Computed values

crystal; case; method; remark; core-level Mo 3d5/2 binding energy (from the Fermi level, calibrated to one measured line) [eV]; core-level Mo 3d5/2 binding-energy shift (relative to the substrate's own line) [eV]
pristine Mo(110); "surface Mo atom (bonded to 10 Mo, and to C of the adsorbate; level with the adsorbate-free surface's top heavy atom; one of 2 alike) beside intact adsorbed aniline, surface coverage 0.89 nm⁻²"; RPBE ΔSCF on r2SCAN+rVV10 geometries; its lab check passed, but had no case like this; 227.68; -0.21